{"compound": "fluorine-terminated m-HfO2(001) with a bridging F density of 7.6 nm⁻²", "system": "Hf atom (bonded to 3 N and 5 C, and to O and F of the surface) of intact adsorbed HfCp(NMe2)3, adsorbate coverage of 0.95 per nm²", "method": "r2SCAN+rVV10", "remark": "one of several forms of this termination; the surface is metastable, as it has a lower form", "height relative to the topmost heavy atom of the surface before adsorption [Å]": 1.8}